DFT results

r2SCAN+rVV10+SOC run on NbPt2 in No. 139, (110) facet, 11.9-Å-thick slab finished: vacuum work function = 4.95 eV
HSE06 run on MnRh2TeO8 in No. 10, neutral V(O) defect (next to 2 Rh and 1 Te), 24-atom simulation cell finished: electronic DOS in a window of about ±0.4 eV centered on the Fermi energy = 0.032 states/eV per atom, spin polarisation of the electronic states near the Fermi level = 9.04 %, net spin magnetisation per cell = 6 Bohr magnetons, maximum local spin moment = 2.802 Bohr magnetons
HSE06 run on Ag6ZnSn2 in No. 71, (110) facet, 5.7-Å-thick slab (remark: doubtful) finished: electronic DOS in a window of about ±0.2 eV centered on the Fermi energy = 0.323 states/eV per atom
r2SCAN run on K2VBr6 in No. 12 finished: volume = 30.8 Å³ per atom
r2SCAN run on Pb5SnS4Se2 in P-3m1, (10-10) surface, 7.3 Å film finished: VBM depth below vacuum = 5.13 eV
Stillinger-Weber (force field) run on Cd4ZnSe2Te3 in No. 44 finished: compression modulus = 48 GPa
HSE06 run on MgNi2Si2 in No. 139, (100) facet, 11.4-Å-thick slab finished: vacuum work function = 4.61 eV
HSE06 run on W2Mo in I4/mmm, (101) surface, 11.9 Å film finished: electronic DOS in a window of about ±0.2 eV centered on the Fermi energy = 0.565 states/eV per atom
r2SCAN run on Cu2GeSSe2 in No. 36, (100) facet, 11.5-Å-thick slab finished: VBM depth below vacuum = 4.93 eV
PBEsol+DMFT run on K6Fe2O5 in No. 8, neutral V(O) defect (site 3 of 3), 26-atom simulation cell finished: largest long-lived d-shell local moment in the paramagnetic state = 3.859 Bohr magnetons, maximum instantaneous local moment of a d shell = 3.920 Bohr magnetons
LDA run on post-perovskite MgGeO3 in Cmcm, Ru substituting for Ge, 1 in 6 finished: net spin magnetisation per cell = 1.997 Bohr magnetons
HSE06 run on ZrPd14In in No. 123, neutral V(Pd) defect (site 2 of 5), 32-atom simulation cell finished: electronic DOS in a window of about ±0.4 eV centered on the Fermi energy = 0.676 states/eV per atom